{"compound": "clean (110) surface of W", "system": "reaction AlCl3 → AlCl2* + Cl* (dissociative adsorption), A = 1.13 nm² per surface cell", "method": "r2SCAN+rVV10", "R(Al-Cl) in the transition-state geometry, bond broken [Å]": 2.31, "lower limit of the transition-state imaginary frequency [cm-1]": 39}